DFT results

* Mg6MnCoO8 in P4/mmm: PBE+U cell volume per atom 10 Å3/atom
* CdHgS2 in R3m, -1.2% (0001) biaxial strain: r2SCAN cell volume per atom 25 Å3/atom
* BaSrTi2O6 in R3m: rigid-ion Morse (force field) (remark: doubtful) wavenumber of the lowest-lying optical phonon at the Brillouin zone centre (negative if imaginary) 131.5 1/cm
* BaFeSnTe4 in I-4: PBE E_form -0.5 eV per atom
* NbW in Cmmm: r2SCAN electronic density of states near the Fermi level (within about 0.4 eV) 0.673 states/eV per atom
* SnSiC2 in P3m1, -2.25% (0001) biaxial strain: MACE-MPA-0 (machine-learned potential) (remark: without LO-TO splitting) highest optical phonon frequency at Γ 718 1/cm
* SnGe5Si2 in P3m1, -1.5% uniaxial strain along [0001], other dimensions held: GFN1-xTB (tight binding) electronic density of states near the Fermi level (within about 0.2 eV) 0.107 states/eV per atom, strain energy per atom 2.371 meV atom⁻¹, uniaxial stress (tension positive) -2.061 GPa
* HgC2Se2 in Pc: RPBE (remark: doubtful) CBM effective mass 0.80 m₀
* Cu (copper), ε = +3% along [111], all other strain components zero: PET-OMat-S (machine-learned potential) strain energy per atom 7.445 meV atom⁻¹, uniaxial stress (tension positive) 6.455 GPa
* WO3 (tungsten trioxide) in Im-3, +5.4% shear deformation between [001] and [110]: PBE (remark: doubtful) CBM effective mass 0.24 m₀; vs observed: unstrained WO3 (P21/c): electron mass 0.9 m_e (298 K, approximate value)
* YScH6O6 in P-6: PBEsol E_form -2.0 eV per atom
* InAlPAs in R3m, +3% (0001) biaxial strain: r2SCAN wavenumber of the lowest-lying optical phonon at the Brillouin zone centre (negative if imaginary) 76.54 1/cm